Simulation summary

## ZnIrFeTi in No. 216, parallel (FM) spin order
r2SCAN meta-GGA results
electronic density of states near the Fermi level (within about 0.4 eV): 0.880 states/eV per atom
electron spin polarization in an energy window around EF: -49.18 %
max. atomic spin moment ms: 2.552 Bohr magnetons

## Ni2PtCoSi4 in No. 42, I4mm atomic arrangement with 100% mixed pairs
DFT-LDA results
electronic density of states near the Fermi level (within about 0.4 eV): 0.410 states/eV per atom